Calculated properties

With DFT-r2SCAN, we obtain for a N dopant on a S site in stannic sulfide (I41/amd) (substitution level 1/16) a net μ_spin per cell of 0.998 μB.
Calculations on a Se dopant on a Sb site (site 1 of 5) in Al2In4PSb5 (P3m1) (substitution level 1/15) with DFT-PBEsol (remark: doubtful) yield a net μ_spin per cell of 0.386 μB and a highest spin moment of any atom of 0.026 μB.
Calculations on N substituting for O (3-fold site) in ZrO2 (Pca21) (6.25% N) with DFT (LDA) yield a net μ_spin per cell of 1 μB and a highest spin moment of any atom of 0.566 μB.
With PBE+D3(BJ), we obtain for an I dopant on a Se site in ordered In0.25Ga0.75Se0.25S0.75 (P3m1) (substitution level 1/4) (remark: doubtful: the moment doesn't fit the electron count, so bands are partly filled on this k-mesh) a net μ_spin per cell of 0.556 μB and a highest spin moment of any atom of 0.046 μB.
With DFT-PBE, we obtain for a neutral As antisite on the Al site (site 1 of 2) in AlAs2Ga2Sb (Cm) (cell size N_atoms = 36) (remark: doubtful) a net μ_spin per cell of 0.200 μB and a highest spin moment of any atom of 0.020 μB.
With DFT-PBE, we obtain for an In dopant on a Ca site in Ca2F6Sr (I4/mmm) (doped with 10% indium) a net μ_spin per cell of 1 μB and a highest spin moment of any atom of 0.288 μB.
Calculations on a neutral missing Cd atom (site 2 of 5) in ordered CdS0.6Se0.4 (R3m) (cell size N_atoms = 30) with DFT-PBEsol (remark: doubtful: the moment doesn't fit the electron count, so bands are partly filled on this k-mesh) yield a net μ_spin per cell of 0.680 μB and a highest spin moment of any atom of 0.089 μB.
With DFT (LDA), we obtain for a neutral Mg vacancy in CaMgAsBr (Pmm2) (32-atom cell) a net μ_spin per cell of 1.998 μB and a highest spin moment of any atom of 0.695 μB.
With DFT-PBE, we obtain for a neutral missing Ga atom (site 2 of 3) in ordered In0.125Ga0.75Al0.125N (P-42m) (cell size N_atoms = 32) (remark: doubtful: the moment doesn't fit the electron count, so bands are partly filled on this k-mesh) a net μ_spin per cell of 1.659 μB and a highest spin moment of any atom of 0.422 μB.
With PBE+D3(BJ), we obtain for As substituting for S in Zr3S2Se4 (P-3m1) (1 in 8) (remark: doubtful) a net μ_spin per cell of 0.317 μB and a highest spin moment of any atom of 0.043 μB.
Calculations on a neutral Nb antisite on the Ti site in Co4NbTi (F-43m) (cell size N_atoms = 24) with DFT-PBE (remark: doubtful) yield a net μ_spin per cell of 5.567 μB.
Calculations on a neutral missing F atom (site 4 of 4) in a sheet of BaF8PbSn2 (cell size N_atoms = 24) with DFT-PBE yield a net μ_spin per cell of 1 μB and a highest spin moment of any atom of 0.227 μB.